harmonic transition-state theory on optB88-vdW//rev-vdW-DF2 predicts that the reaction Ir(EtCp)(cod)* → Ir(cyclo[CH2CH2CHCHCH2CHCHCH])(EtCp)* + H* on Ir(100) (cod: 1,5-cyclooctadiene) (remark: the same calculation in rev-vdW-DF2 missed its lab check on barriers; an adsorbate's ring lies on the surface, and has nearly left its metal) has a log10(k_rev/s⁻¹) at 300 °C, per site at unit coverages of -16.4.